First-principles data

Crystal & Case & Method & Remark & Result \\
\hline
amorphous indium gallium zinc oxide with an atomic ratio of In:Ga:Zn = 3:1:1 & O atom (bonded to 2 In, 1 Ga and 1 Zn; 3.51 Å from the defect) at an O vacancy holding one H (charge -1; as H on metal; the missing O was bonded to 3 In; nearest metals In at 1.8 Å, In at 2.0 Å, In at 2.5 Å, Zn at 2.6 Å and In at 3.6 Å) & r2SCAN & not checked against measurements; a learned potential made the glass; metals trap two of the electrons, and in HSE06 such forms are almost never as stable as charge +1; without the cell's charged background, about 0.2 eV higher per unit of positive charge; with the core hole its sign may differ & initial-state O 1s binding-energy shift (relative to its element's mean in the defect-free film) -0.20 eV; initial-state O 1s binding-energy shift (relative to the same atom without the defect) -0.14 eV \\
amorphous HfO₂ with 6.7×10¹⁴ OH/cm² & inhibitor layer of 1,2-ethanedithiol (bound by ethanedithiol + OH* → C2H5S2* + H2O), 1.19 nm² of surface per supercell & optB88-vdW//r²SCAN+rVV10 & r2SCAN+rVV10 missed its lab check on layers' densities and losses; one patch of a glass that a learned potential made & reaction energy per added molecule (from 0 to 0.8 per nm²) -0.26 eV; reaction energy per added molecule (from 0.8 to 1.7 per nm²) -0.21 eV; reaction energy per added molecule (from 1.7 to 2.5 per nm²) -0.49 eV \\